Calculated properties

Calculations on W$_2$Ta$_5$ (#12) (biaxially strained by -1% in the (001) plane) with r2SCAN+SOC yield a DOS within ~0.2 eV of E$_F$ of 0.888 states/eV per atom. With PBEsol, we obtain for CoPuC$_2$ (#38) (biaxially strained by +2.25% in the (001) plane) (remark: without LO-TO splitting) a highest-frequency Γ mode without LO–TO splitting of 1196 cm^-1.